According to r2SCAN shifted to the HSE06 gap, RbBaPaO4 (I4mm) has a direct absorption onset at α = 1 μm⁻¹ of 5.51 eV, a calculated absorption threshold measured from the band-gap energy of 0.30 eV, a direct absorption onset at α = 10 μm⁻¹ of 6.18 eV, a direct contribution to the absorption coefficient at 589 nm of 0.00 per μm and a limiting efficiency of a 0.5-micrometre-thick solar cell based on the direct absorption spectrum of 0.0 %.

According to r2SCAN+rVV10, Rb2PbGe2S6 (No. 15) has a shortest Ge–S distance of 2.16 Å, a shortest Pb–S distance of 2.86 Å and a shortest Rb–S distance of 3.34 Å.

At the r2SCAN+rVV10 level, RbAgCaCl4 (No. 11) shows a ΔHf of -2.0 eV per atom.

According to r²SCAN, Na3TlF7 (Cm) has a shortest Tl–F distance of 2.14 Å and a shortest Na–F distance of 2.24 Å.

At the r2SCAN+rVV10 level, CaGd2Po4 (P2/m) shows an energy above the ground-state hull of 15 meV atom⁻¹, a cohesive energy per atom of 4.33 eV per atom, a crystal density of 7.65 g/cm³ and a formation energy per atom including spin-orbit coupling of -1.281 eV per atom.

According to r²SCAN, V3SbO9 (No. 9) has a V 3d PDOS per atom integrated over occupied states of 2.9, a VBM-referenced center of mass of the occupied V 3d partial DOS of -3.84 eV, a Sb 5s PDOS per atom integrated over occupied states of 1.5, a VBM-referenced center of mass of the occupied Sb 5s partial DOS of -5.30 eV, a Sb 5p PDOS per atom integrated over occupied states of 1.3 and a VBM-referenced center of mass of the occupied Sb 5p partial DOS of -3.85 eV.

At the r²SCAN level, Y2CuAu4Ga3 (No. 115) shows an absorptive part of the interband relative permittivity at 3 eV of 10 and an absorptive part of the interband relative permittivity at 5 eV of 7.4.

At the r²SCAN level, Mo2Si (No. 140) shows an elastic constant C11 of 414 GPa, an elastic constant C12 of 213 GPa, an elastic constant C13 of 172 GPa, an elastic constant C33 of 399 GPa, an elastic constant C44 of 149 GPa and an elastic constant C66 of 132 GPa.

At the r²SCAN level, YCu4ZnGa2 (No. 166) shows an absorptive part of the interband relative permittivity at 3 eV of 9.3 and an absorptive part of the interband relative permittivity at 5 eV of 6.0.

At the r²SCAN level, TaPd9Al2 (No. 123) shows a lightness in the CIE L*a*b* color space of 84, an a* (CIELAB colour) of -3, a b* of 3 and a C*ab of 5.

At the r²SCAN level, Ca2RuP4 (P21/c) shows a me* (DOS) of 0.74 m_0, a conduction-band effective DOS at 300 K of 1.6e+19 cm⁻³, a spacing of the two lowest CBs of 0.87 eV, a hole eff. mass of 0.73 m_0, a mdh* of 0.99 m_0 and an effective density of states for holes at T = 300 K of 2.5e+19 cm⁻³.

At the r²SCAN level, SrMg2InSn2 (No. 164) shows a ρλ along the worst axis of 47.2 ×10⁻¹⁶ Ω m².